DFT results

Co7Cu (R-3m), Fe substituting for Co (site 4 of 4), 3.57% Fe | r2SCAN meta-GGA | lattice parameter a 2.482 Å | length of lattice vector c 49.14 Å | average distance from the dopant site to its 12 nearest neighbors 2.506 Å | volume change per atom 0.361 %
magnesium thioaluminate (MgAl₂S₄) (I4̄2m) | HSE06 hybrid DFT | C44 25.32 GPa | isotropic Poisson ratio (VRH) 0.283
In₄Pd₅Hf (P4/mmm) | DFT (PBEsol) | C33 164.1 GPa | C44 47.78 GPa | isotropic Poisson ratio (VRH) 0.378 | longitudinal acoustic velocity (polycrystalline average) 4.048 km/s | polycrystalline transverse sound velocity 1.795 km/s | Debye temperature derived from elastic moduli 232.8 K
La3Ni3Ge2 (Cmcm) | r2SCAN meta-GGA | density of electronic states g(E) within roughly 0.4 eV on either side of the Fermi level 0.754 states/eV per atom
RhPt2Zn (I4/mmm), (100) surface, 7.7 Å film | HSEsol (remark: doubtful) | E_vac − E_F 5.22 eV
Sn₂Ir₂Ba (I4/mmm) | BEEF-vdW | theoretical electronic band gap 0.00 eV
Ga₃MgCa(100) slab (I4̄m2), d_slab = 4.2 Å | HSE06 hybrid DFT | E_vac − E_F 3.32 eV
Sb3AsTe3 (C2/m), neutral Sb vacancy (site 2 of 3), 42-atom cell | DFT-LDA | density of electronic states g(E) within roughly 0.4 eV on either side of the Fermi level 0.336 states/eV per atom
Gd2Ge2O7 (P1), Sn substituting for Ge (site 4 of 4), 1 in 8 | MACE-MPA-0 (machine-learned potential) | ΔE_sub 1.37 eV
Al₅AgNi₄ (P4/mmm), neutral Ag vacancy (VAg), 40-atom simulation cell | HSE06 hybrid DFT | density of electronic states g(E) within roughly 0.4 eV on either side of the Fermi level 0.263 states/eV per atom
CdMg₃Na₂Cs₂Sb₄ (Cm) | r2SCAN meta-GGA | average electron effective mass 0.20 m0
ordered Hf₀.₂₅Ti₀.₇₅Ge (Pmmm) | DFT (PBEsol) | density of electronic states g(E) within roughly 0.4 eV on either side of the Fermi level 0.592 states/eV per atom
Au₃Pd₄Ti₄(101) slab (I4/mmm), d_slab = 9.9 Å | r²SCAN+SOC | E_vac − E_F 3.90 eV
KBaSb (P31m) | DFT (PBEsol) | theoretical largest E_g near the Fermi energy 0.594 eV | theoretical E_gap (HOMO-LUMO) 0.594 eV
YLu2TaO7 (Cmcm), neutral Lu-on-Y antisite, 44-atom cell | DD-RSH-CAM | theoretical largest E_g near the Fermi energy 6.358 eV | theoretical E_gap (HOMO-LUMO) 6.358 eV
NbCuIn2 (P4/mmm), neutral Nb vacancy, 32-atom cell | r2SCAN meta-GGA | density of electronic states g(E) within roughly 0.4 eV on either side of the Fermi level 0.320 states/eV per atom